Calculated properties

r²SCAN+rVV10 gives the reaction PH3(g) → PH2* + H* (dissociative adsorption) at the two atoms of one dimer (bare Ge and bare Ge) on clean germanium (001) 2×1 surface under an equibiaxial in-plane strain of −1.5% (cell cross-section 2.48 nm² parallel to the surface) a TS distance between the P and Ge atoms that become bonded of 2.35 Å, a TS distance between the H and Ge atoms that become bonded of 1.94 Å, a transition-state interatomic distance of the P–H bond broken in the reaction of 1.65 Å and a lower bound on the magnitude of the imaginary frequency at the transition state of 887 cm-1.
r²SCAN+rVV10 gives the reaction PH3(g) → PH2* + H* (dissociative adsorption) at the two atoms of one dimer (bare Ge and bare Ge) on clean Ge/Si(001)-(2×1) surface with three Ge layers on top (cell cross-section 2.36 nm² parallel to the surface) a TS distance between the P and Ge atoms that become bonded of 2.35 Å, a TS distance between the H and Ge atoms that become bonded of 1.92 Å, a transition-state interatomic distance of the P–H bond broken in the reaction of 1.66 Å and a lower bound on the magnitude of the imaginary frequency at the transition state of 894 cm-1.